compound & system & method & remark & charge state stable throughout the band gap of amorphous InGaZnO4 [e] \\
\hline
O vacancy with added H and F near the interface of amorphous SiO2 on amorphous InGaZnO4 & at a depth of 0.8 Å in amorphous InGaZnO4 from interface 1 & HISS & one site in one model; shallow levels aren't counted & 2 \\
Sn substituting for Ga, with F added, near the a-Al2O3/a-InGaZnO4 interface & at a depth of 2.5 Å in amorphous InGaZnO4 from interface 1 & HSE06 hybrid DFT & one site in one model; shallow levels aren't counted; includes a wider rearrangement of the stack & 0.00 \\
Sn substituting for Ga near the a-HfO2/a-InGaZnO4 interface & layer: amorphous InGaZnO4, distance from interface 1: 3.3 Å, bonded atoms: 4 O & HSE06 hybrid DFT & one site in one model; shallow levels aren't counted; includes a wider rearrangement of the stack & 1 \\